DFT results

BEEF-vdW on rescaled rev-vdW-DF2 geometries predicts that one sulfur atom incorporated on the rhodium sublattice of RhAl at 4.3 Å below the Al/Rh-terminated (110) face (remark: the same calculation in rev-vdW-DF2 missed its lab check on pure metals) has a substitution energy of S for Rh (S referenced to gas-phase H2S minus H2, Rh to solid Rh) of 3.87 eV.
rev-vdW-DF2 gives a substitutional W atom in the top layer of Al(111) (remark: this method missed its lab check on pure metals) a ΔE_sub (W from W(s), Al to Al(s)) of 0.56 eV and an E_segr from a like site at 4.7 Å depth to this site (negative if exothermic) of 0.91 eV.
rev-vdW-DF2 predicts that C in place of one Co atom 0.2 Å below the Al/Co-terminated CoAl(110) surface (C relaxes off the site) (remark: this method missed its lab check on pure metals) has an E_sub (C vs. CH4(g) − 2 H2(g), Co vs. FM solid Co) of 3.07 eV and an E_segr from a like site at 4.1 Å depth to this site (negative if exothermic) of -2.11 eV.
BEEF-vdW on rescaled rev-vdW-DF2 geometries gives the Si-terminated (112) slab of tetragonal MoSi2 with Zn substituted at one Si site 2.5 Å below the surface (remark: the same calculation in rev-vdW-DF2 missed its lab check on pure metals) a ΔE_sub (Zn from Zn(s), Si to Si(s)) of 1.20 eV and an E_segr from a like site at 4.4 Å depth to this site (negative if exothermic) of -0.08 eV.
r2SCAN predicts that substitutional Zr on the Ru site in amorphous Ru50Ta50 (mean across local environments, one per site) (remark: not checked against measurements; a learned potential made the glass; only 2 sites gave a value) has a substitutional defect formation energy (bulk Zr and bulk Ru reservoirs) of 0.77 eV.
RPBE on r2SCAN geometries predicts that substitutional W on the Ti site in amorphous TiN (mean across local environments, one per site) (remark: not checked against measurements; a learned potential made the glass) has a substitutional defect formation energy (bulk W and bulk Ti reservoirs) of 2.50 eV.
BEEF-vdW on rescaled rev-vdW-DF2 geometries gives Ag in place of one Cu atom in the top plane of the Cu(111) surface (remark: the same calculation in rev-vdW-DF2 missed its lab check on pure metals) a ΔE_sub (Ag from Ag(s), Cu to Cu(s)) of 0.00 eV and an E_segr from a like site at 4.1 Å depth to this site (negative if exothermic) of -0.47 eV.
rev-vdW-DF2 predicts that Ta in place of one Ru atom 2.1 Å below the Ru(0001) surface (remark: this method missed its lab check on pure metals) has a ΔE_sub (Ta from Ta(s), Ru to Ru(s)) of -1.11 eV and an E_segr from a like site at 4.2 Å depth to this site (negative if exothermic) of -0.48 eV.
BEEF-vdW on rescaled rev-vdW-DF2 geometries predicts that a single hafnium atom substituted into the tungsten lattice 4.4 Å beneath the (110) face (remark: the same calculation in rev-vdW-DF2 missed its lab check on pure metals) has a ΔE_sub (Hf from Hf(s), W to W(s)) of -0.25 eV.
RPBE on rescaled rev-vdW-DF2 geometries gives Rh in place of one Al atom 4.7 Å below the Al-terminated θ-CuAl2(001) surface (remark: the same calculation in rev-vdW-DF2 missed its lab check on pure metals) a ΔE_sub (Rh from Rh(s), Al to Al(s)) of -0.89 eV.
RPBE on rescaled rev-vdW-DF2 geometries predicts that a single antimony atom substituted into the rhodium lattice 4.0 Å beneath the (110) face (remark: the same calculation in rev-vdW-DF2 missed its lab check on pure metals) has a ΔE_sub (Sb from SbH3(g) − 3/2 H2(g), Rh to Rh(s)) of -1.45 eV and an E_segr from a like site at 5.2 Å depth to this site (negative if exothermic) of -0.07 eV.
RPBE on rescaled rev-vdW-DF2 geometries gives Ta in place of one Al atom 4.0 Å below the Al-terminated Al3Ti(110) surface (remark: the same calculation in rev-vdW-DF2 missed its lab check on pure metals) a ΔE_sub (Ta from Ta(s), Al to Al(s)) of 0.59 eV.
r2SCAN+rVV10 on rescaled rev-vdW-DF2 geometries predicts that Mg in place of one Si atom in the top plane of the Si-terminated C54-TiSi2(111) surface (axes a < b < c, Mg relaxes off the site) (remark: the same calculation in rev-vdW-DF2 missed its lab check on pure metals; the clean surface is partly reconstructed) has a ΔE_sub (Mg from Mg(s), Si to Si(s)) of 0.30 eV and an E_segr from a like site at 4.4 Å depth to this site (negative if exothermic) of -1.08 eV.
RPBE on rescaled rev-vdW-DF2 geometries predicts that a single As-for-Si substitution 0.6 Å beneath the terminating Ni layer of δ-Ni2Si(100) (b < a < c setting, As relaxes off-site) (remark: the same calculation in rev-vdW-DF2 missed its lab check on pure metals; the clean slab may be magnetic) has a ΔE_sub (As from AsH3(g) − 3/2 H2(g), Si to Si(s)) of -0.56 eV.
RPBE on r2SCAN geometries gives substitutional Al on the W site in amorphous WN (mean across local environments, one per site) (remark: not checked against measurements; a learned potential made the glass) a substitutional defect formation energy (bulk Al and bulk W reservoirs) of -0.57 eV.
RPBE on rescaled rev-vdW-DF2 geometries gives a substitutional As atom in the top layer of Mo(110) (remark: the same calculation in rev-vdW-DF2 missed its lab check on pure metals) a ΔE_sub (As from AsH3(g) − 3/2 H2(g), Mo to Mo(s)) of -2.01 eV and an E_segr from a like site at 4.4 Å depth to this site (negative if exothermic) of -2.12 eV.
r2SCAN gives substitutional Li on the W site in amorphous WN (mean across local environments, one per site) (remark: not checked against measurements; a learned potential made the glass) a substitutional defect formation energy (bulk Li and bulk W reservoirs) of -0.98 eV.
RPBE on rescaled rev-vdW-DF2 geometries gives Pt in place of one Al atom in the top plane of the Al-terminated RuAl(100) surface (remark: the same calculation in rev-vdW-DF2 missed its lab check on pure metals) a ΔE_sub (Pt from Pt(s), Al to Al(s)) of 1.05 eV and an E_segr from a like site at 5.8 Å depth to this site (negative if exothermic) of -0.73 eV.
RPBE on rescaled rev-vdW-DF2 geometries gives Rh-substituted CoSi2(111) (Si-terminated, one Si → Rh, site depth 1.5 Å) (remark: the same calculation in rev-vdW-DF2 missed its lab check on pure metals; the thin clean slab is slightly more stable with its upper planes slid) a ΔE_sub (Rh from Rh(s), Si to Si(s)) of 0.51 eV and an E_segr from a like site at 6.1 Å depth to this site (negative if exothermic) of 0.29 eV.
r2SCAN+rVV10 on rescaled rev-vdW-DF2 geometries gives a single phosphorus atom substituted into the platinum lattice 2.3 Å beneath the (111) face (structural relaxation displaces phosphorus from the site) (remark: the same calculation in rev-vdW-DF2 missed its lab check on pure metals) a ΔE_sub (P from PH3(g) − 3/2 H2(g), Pt to Pt(s)) of -1.29 eV and an E_segr from a like site at 4.6 Å depth to this site (negative if exothermic) of -1.00 eV.
RPBE on rescaled rev-vdW-DF2 geometries predicts that one copper atom incorporated on the silicon sublattice of NiSi at 4.9 Å below the Ni/Si-terminated (111) face (axes chosen so that b < a < c) (remark: the same calculation in rev-vdW-DF2 missed its lab check on pure metals) has a ΔE_sub (Cu from Cu(s), Si to Si(s)) of 1.13 eV.
RPBE on rescaled rev-vdW-DF2 geometries gives C_Nb in NbSi2(10-12) (Si-terminated, site depth 3.3 Å) (structural relaxation displaces carbon from the site) (remark: the same calculation in rev-vdW-DF2 missed its lab check on pure metals; a host atom moved far off its site) an energy cost of replacing one niobium atom by carbon, relative to gaseous CH4 less 2 H2 and to solid niobium of 5.95 eV and an E_segr from a like site at 4.1 Å depth to this site (negative if exothermic) of -1.22 eV.
RPBE on rescaled rev-vdW-DF2 geometries predicts that Sb_Ta in TaSi2(10-12) (Si-terminated, site depth 0.8 Å) (structural relaxation displaces antimony from the site) (remark: the same calculation in rev-vdW-DF2 missed its lab check on pure metals; metastable, as the impurity lies lower away from the site) has a ΔE_sub (Sb from SbH3(g) − 3/2 H2(g), Ta to Ta(s)) of 0.76 eV.
r2SCAN+rVV10 on rescaled rev-vdW-DF2 geometries predicts that Ga_Ir in IrSi(011) (Si-terminated, site depth 0.6 Å) (b < a < c setting, Ga relaxes off-site) (remark: the same calculation in rev-vdW-DF2 missed its lab check on pure metals) has a ΔE_sub (Ga from GaH3(g) − 3/2 H2(g), Ir to Ir(s)) of -0.88 eV.